Simulation summary

- TaC [Fm-3m], interstitial Ar, most stable site, Ar takes a site of C and pushes that atom out, Ar next to 6 C and 6 Ta, host C displaced off the lattice sites: DFT (r2SCAN) Ar vibrational energy ħω (lowest of three modes, frozen host lattice) 28 meV, second-lowest of the three local vibrational mode energies of Ar (host atoms fixed) 30 meV, highest vibrational mode energy ħω of Ar (host atoms fixed) 42 meV